Simulation summary

r2SCAN+rVV10 run on gamma-GeTe (Pnma) finished: ρ_calc = 6.22 g/cm^3, ΔE vs. competing phases = 42 meV per atom, cohesive energy Ec = 3.29 eV atom⁻¹ [experiment: GeTe (R3m): density = 6.19 g/cm³ (298 K), cohesive energy = 589 kJ/mol (heats of formation)]
r²SCAN run on Sc2Sb3Te (P4mm), (001) face finished: specific surface energy = 0.4 J/m^2
HSE06 run on Ge3SiS8 (I-4) finished: valence band complexity factor Nv*K* from HSE06 = 1.5, smallest principal hole effective mass (HSE06) = 2.54 m_0, HSE06 hole effective mass along the heaviest direction = 5.72 m_0, HSE06 minimum direct VB1–VB2 splitting near the VBM = 0.00 eV, assured Nv*K* for holes (HSE06) = 1.5, assured HSE06 hole DOS effective mass = 3.61 m_0
r2SCAN+rVV10 run on Li4CdP2 (Cc) finished: B0 = 51 GPa
r²SCAN run on BaLaRe2N6 (P4/mmm) finished: atomic volume = 13 Å3/atom
r²SCAN run on Be2SeS (P-4m2) finished: electronic contribution to the dielectric constant from r2SCAN = 5.27
r²SCAN run on Cu3In2GaSe6 (C2) finished: ρ_calc = 5.65 g/cm^3, ΔE vs. competing phases = 4 meV per atom, cohesive energy Ec = 3.43 eV atom⁻¹
r2SCAN+U run on BaCoO2 (P3121) finished: total magnetic moment per atom = 0.0 μ_B/atom